DFT results

r²SCAN gives GaB7In4P8As4 (Fmm2) a mean separation ⟨d⟩ between boron and its 4 closest neighbors of 2.090 Å.